First-principles data

## trigonal BaO6PtSe [P312, No. 149], same cell size and shape as BaPtTeO6
r2SCAN+D3(BJ) results
remark: without LO-TO splitting
highest optical phonon frequency at Γ: 674 1/cm

## orthorhombic AgPS [Pnma, No. 62], biaxially strained by -1.2% in the (001) plane
r2SCAN meta-GGA results
remark: without LO-TO splitting
highest optical phonon frequency at Γ: 523 1/cm

## rhombohedral Lu2Ni3Rh [R-3m, No. 166]
HSE06 hybrid DFT results
remark: without LO-TO splitting
highest optical phonon frequency at Γ: 283 1/cm

## tetragonal CdPb2Sb4Zn [I-4, No. 82]
DFT (PBEsol) results
remark: without LO-TO splitting
highest optical phonon frequency at Γ: 187 1/cm

## YAl [Cmcm]
HSE03 results
remark: doubtful: it relaxed to a cell whose proportions differ from the given one's by over 8%; without LO-TO splitting
highest optical phonon frequency at Γ: 322 1/cm

## monoclinic Cd3LiO4Tl [Cm, No. 8]
r2SCAN meta-GGA results
remark: without LO-TO splitting
highest optical phonon frequency at Γ: 537 1/cm

## monoclinic BiO3Sc [Cc, No. 9], biaxially strained by +3% in the (100) plane
DFT (PBEsol) results
remark: without LO-TO splitting
highest optical phonon frequency at Γ: 627 1/cm

## cubic CoInMn2 [F-43m, No. 216], -1.5% (111) biaxial strain, out-of-plane dimension fixed
r2SCAN meta-GGA results
remark: not the ground state; without LO-TO splitting
highest optical phonon frequency at Γ: 264 1/cm

## CaZnGeS4 [I-4]
r2SCAN meta-GGA results
remark: without LO-TO splitting
highest optical phonon frequency at Γ: 405 1/cm

## rhombohedral GaInS2 [R3m, No. 160]
rVV10 results
remark: without LO-TO splitting
highest optical phonon frequency at Γ: 317 1/cm

## beta-gallia [C2/m, No. 12], biaxially strained by -1.2% in the (100) plane
DFT (PBEsol) results
remark: without LO-TO splitting
highest optical phonon frequency at Γ: 746 1/cm
expt.: unstrained Ga2O3 (β, C2/m): highest zone-centre phonon 772 cm⁻¹ (298 K, Ag(10), highest Raman-active mode)

## hexagonal Co3Ga2Sr [P6/mmm, No. 191], same cell size and shape as SrIr3Ga2
HSE06 hybrid DFT results
remark: doubtful; without LO-TO splitting
highest optical phonon frequency at Γ: 249 1/cm

## Sr2AuO2Cl [R-3m]
vdW-DF2 results
remark: without LO-TO splitting
highest optical phonon frequency at Γ: 523 1/cm

## Pb2Si3C4Ge [I-4m2]
MACE-MPA-0 (machine-learned potential) results
remark: doubtful: it relaxed to a cell whose proportions differ from the given one's by over 8%; without LO-TO splitting
highest optical phonon frequency at Γ: 639 1/cm

## MoNi3 [Pm-3n]
MACE-MPA-0 (machine-learned potential) results
remark: without LO-TO splitting
highest optical phonon frequency at Γ: 366 1/cm

## monoclinic Cd2HgSe3 [Cc, No. 9], biaxially strained by -1.5% in the (001) plane
Stillinger-Weber (force field) results
remark: without LO-TO splitting
highest optical phonon frequency at Γ: 255 1/cm

## Ca2BiBr [R-3m]
SOGGA11 results
remark: without LO-TO splitting
highest optical phonon frequency at Γ: 189 1/cm

## tetragonal CdSe5Zn4 [I-4m2, No. 119], same cell size and shape as MgZn4Se5
r2SCAN meta-GGA results
remark: without LO-TO splitting
highest optical phonon frequency at Γ: 240 1/cm

## rhombohedral calcium hafnate [R3c, No. 161]
DFT (PBEsol) results
remark: without LO-TO splitting
highest optical phonon frequency at Γ: 782 1/cm

## hexagonal AgCo3Mo2 [P-6m2, No. 187]
r2SCAN meta-GGA results
remark: without LO-TO splitting
highest optical phonon frequency at Γ: 245 1/cm

## orthorhombic NbSi2Ti [Pmn2_1, No. 31]
DFT (PBEsol) results
remark: without LO-TO splitting
highest optical phonon frequency at Γ: 461 1/cm

## Ti2VB6 [P6/mmm]
MACE-MPA-0 (machine-learned potential) results
remark: without LO-TO splitting
highest optical phonon frequency at Γ: 969 1/cm

## hexagonal AsRhTi [P-62m, No. 189]
PET-OMat-S (machine-learned potential) results
remark: without LO-TO splitting
highest optical phonon frequency at Γ: 270 1/cm

## tetragonal Co3Ni2Pt [P4/mmm, No. 123]
BEEF-vdW results
remark: without LO-TO splitting
highest optical phonon frequency at Γ: 251 1/cm

## tetragonal BaCuGe3 [I4mm, No. 107]
MACE-MPA-0 (machine-learned potential) results
remark: without LO-TO splitting
highest optical phonon frequency at Γ: 169 1/cm

## cubic CdCu4Sc [F-43m, No. 216], biaxially strained by -2.4% in the (110) plane
PET-MAD-S 1.6 (machine-learned potential) results
remark: without LO-TO splitting
highest optical phonon frequency at Γ: 332 1/cm

## tetragonal CuFSeSr [P4/nmm, No. 129]
HISS results
remark: without LO-TO splitting
highest optical phonon frequency at Γ: 305 1/cm

## YNi3Au2 [P6/mmm]
DFT (PBEsol) results
remark: without LO-TO splitting
highest optical phonon frequency at Γ: 269 1/cm

## α-BiO5PbV, ε_[001] = -1.5%, uniaxial
r2SCAN meta-GGA results
remark: without LO-TO splitting
highest optical phonon frequency at Γ: 861 1/cm

## rhombohedral Bi3SbSe2Te4 [R3m, No. 160], ε_[1-100] = +0.75%, uniaxial
r2SCAN+D3(BJ) results
remark: without LO-TO splitting
highest optical phonon frequency at Γ: 174 1/cm

## rhombohedral zirconium(IV) nitride [R-3m, No. 166]
PET-OMAD-S (machine-learned potential) results
remark: without LO-TO splitting
highest optical phonon frequency at Γ: 693 1/cm

## hexagonal AsCa2Cu2Sb [P-6m2, No. 187]
r2SCAN meta-GGA results
remark: without LO-TO splitting
highest optical phonon frequency at Γ: 238 1/cm